Computed values

TaMoSi$_4$C$_6$ (P3m1) by rev-vdW-DF2 => formation energy per atom 0.0 eV per atom
PtCu$_3$ (P6$_3$/mmc) by revTPSS => electronic density of states near the Fermi level (within about 0.2 eV) 0.370 states/eV per atom